Computed values

sX-LDA run on (112̄0) rhombohedral CsHSe surface (R3m, #160), film thickness 14.0 Å finished: theoretical band gap = 3.15 eV
HSE06 run on Cs2CaI4 (I4/mmm), Cl substituting for I (2-fold site), 1 in 20 (remark: doubtful: it includes the strain energy of another functional's geometry) finished: substitution energy = -0.71 eV